DFT results

1. cesium rubidium lutetium oxide CsRbLu2O4 (P-6m2, No. 187): AM05 computed bandgap energy 2.73 eV
2. Nb-Mo-Ru compound Nb3MoRu2 (Cmmm, No. 65): optB88-vdW computed bandgap energy 0.00 eV